1. orthorhombic Sr$_{2}$Ni$_{4}$Ga$_{3}$Sn [C222], Al$_\text{Ga}$ defect (4-fold site), 1/9 substitution: LDA density of states within about 0.4 eV of the Fermi energy 0.592 states/eV per atom
2. monoclinic ordered PbS$_{0.75}$Se$_{0.25}$(010) [P2$_{1}$/m], film thickness 8.4 Å: HSE06 mean nearest-neighbor separation 2.741 Å, distance between the top and bottom atomic planes of the slab 6.524 Å, minimum interatomic distance 2.715 Å